Computed values

crystal & symmetry & case & functional & remark & result & experiment \\
\hline
wolframite-type scandium tantalate & P2/c, monoclinic & - & HSE & - & theoretical bandgap 5.81 eV & - \\
ScIrTe & F$\bar{4}$3m, cubic & - & HSE & - & theoretical smallest direct gap 0.19 eV & - \\
TlCu2Te2 & I4/mmm & - & r²SCAN & - & photon-energy span of the optically clear window above the lowest-lying plasmon mode 0.00 eV; bandwidth of hyperbolic dispersion 0.19 eV; chroma 12; L* 66; CIELAB a* -3; CIE 1976 colour parameter b* -11 & - \\
Sb$_{2}$O$_{3}$ (antimony trioxide) & Pnma, orthorhombic & - & the Bethe-Salpeter equation (on r2SCAN's bands) & - & Bethe-Salpeter binding energy E$_{b}$ of the first singlet exciton 0.416 eV; energy separation from S$_{1}$ to the first bright excitonic state 43 meV; offset above S$_{1}$ of the lowest singlet exciton that is not optically dark 43 meV; total oscillator strength f$_{tot}$ of the first bright exciton 0.68 per nm³; oscillator strength of the first bright exciton along its strongest polarization direction 2.0 per nm³ & - \\
Co$_{2}$Sn$_{3}$Te$_{3}$ & R$\bar{3}$, rhombohedral & temperature: 300 & Boltzmann equation in PET-MAD, on a structure that the potential relaxed and DFT didn't & - & ratio of coherences' conductivity κ$_{C}$ to total lattice thermal conductivity at room temperature (Boltzmann equation, machine-learned force field) 2 %; proportion of heat-carrying phonon scattering due to 4-phonon interactions at room temperature (Peierls-Boltzmann equation, machine-learning force field) 4 %; phonon MFP at 50% of cumulative κ$_{L}$ at room temperature from the Boltzmann transport equation with an MLIP 94.0 nm & - \\
Li$_{2}$MoO$_{3}$(TeO$_{3}$) & P$\bar{3}$, trigonal & - & r2SCAN+rVV10 & - & frequency of the highest optical mode at q = 0 neglecting LO–TO splitting 935 cm⁻¹; Raman scattering efficiency of the strongest peak in the 120–400 cm⁻¹ range 133.5 10⁻⁹ per cm and steradian; total Raman scattering efficiency in the 120–400 cm⁻¹ range (excluding LO modes) 589.8 10⁻⁹ per cm and steradian; peak area of the strongest Raman mode in the 120–400 cm⁻¹ region normalized to the area of the entire spectrum 7 % & - \\
γ-GeSe & P63mc & - & rev-vdW-DF2 & - & E$_{f}$ -0.23 eV atom⁻¹ & GeSe (Pnma): formation enthalpy = -50.3 kJ/mol (298.15 K) \\
ThGeTe & I4/mmm, tetragonal & - & r2SCAN+rVV10 & - & total magnetic moment per atom 0.00 μ_B/atom & - \\
Pd$_{6}$HgTe$_{2}$ & I4mm, tetragonal & - & r²SCAN & - & average volume per atom 19.0 Å³ per atom & - \\
AgC$_{2}$N$_{3}$ (silver dicyanamide) & Cmcm, orthorhombic & - & HSE & - & theoretical bandgap 3.80 eV & - \\
NaAu$_{2}$Sb & Fm$\bar{3}$m, cubic & - & r²SCAN & - & E$_{f}$ -0.18 eV atom⁻¹ & - \\
Br1 Hg1 O3 P1 & P2₁ & - & r2SCAN+rVV10 & - & frequency of the highest optical mode at q = 0 neglecting LO–TO splitting 1243 cm⁻¹; dominant Raman peak position (120–400 cm⁻¹ window) 224 cm⁻¹; Raman scattering efficiency of the strongest peak in the 120–400 cm⁻¹ range 484.1 10⁻⁹ per cm and steradian; total Raman scattering efficiency in the 120–400 cm⁻¹ range (excluding LO modes) 746.3 10⁻⁹ per cm and steradian; peak area of the strongest Raman mode in the 120–400 cm⁻¹ region normalized to the area of the entire spectrum 30 % & - \\
Cs$_{2}$Bi$_{2}$ZnS$_{5}$ & Pnma, orthorhombic & - & HSE & - & theoretical smallest direct gap 2.48 eV & - \\
DyCl3 & C2/m & - & HSE & 4f levels left out & theoretical bandgap 5.96 eV & - \\
KSrSb & Pnma, orthorhombic & - & r2SCAN+rVV10 & - & ρ 3.51 g/cm³; cohesive energy per atom 2.87 eV atom⁻¹ & - \\
SrGa$_{2}$SnO$_{6}$ & C2/m, monoclinic & - & HSE & - & average volume per atom 13.9 Å³ per atom & - \\